Simulation summary

formula  symmetry  method  result
Mg2Au4ZnIn  R-3m, no. 166  DFT (r2SCAN)  interband ε2 at 0.5 eV 66; interband ε2 at 0.75 eV 47; interband ε2 at 1 eV 26; interband ε2 at 1.25 eV 23; interband ε2 at 1.5 eV 28; interband ε2 at 2 eV 24
Er2Mo3Si4  P21/c, no. 14  DFT (r2SCAN)  formation energy -0.72 eV per atom